Calculated properties

At the HSE06 level, Ca4SiTe2 [I-42d] shows a calculated band gap of 1.59 eV.
At the r2SCAN level, MgW2CN2 [P6_3/mmc] shows a bulk modulus of 314 GPa.